According to r²SCAN+U, the cerium manganese chloride CeMnCl6 (P2/c) has a magnetic moment per atom of 0.00 μB/atom.
At the DFT-r2SCAN level, the potassium silver nickel telluride K4Ag3NiTe4 (P-42m) shows a volume of 29.6 Å^3/atom.
According to r²SCAN+U, the barium copper iron fluoride BaCuFeF6 (R-3m) (remark: the magnetic order is undecided) has a magnetic moment per atom of 0.56 μB/atom.
At the r²SCAN+rVV10 level, LaNbS4 (P21/c) shows a volume of 22.5 Å^3/atom.